First-principles data

When bis(ethylbenzene)molybdenum adsorbed on a full inhibitor layer of butanethiol (bound by BuSH → C4H9S* + ½ H2; 5.9 per nm²) on bare Mo(110) (1.54 nm² cell, gas at 10 Pa) is calculated with transition-state theory on optB88-vdW//r2SCAN+rVV10 (remark: not checked against measurements; a structure isn't fully relaxed; with estimated vibrations), the log₁₀ of the equilibrium fractional surface coverage of the undissociated molecule at 250 °C, reactions excluded is -9.2.

We ran transition-state theory on ωB97M-V//r2SCAN+rVV10 on aniline adsorbed on 4H-SiC(0001), with one H on each top Si atom (0.98 nm² cell, gas at 10 Pa) (remark: not checked against measurements; on the hexagonally stacked one of this polytype's two terraces) and found that its log₁₀ of the equilibrium fractional surface coverage of the undissociated molecule at 250 °C, reactions excluded is -7.6.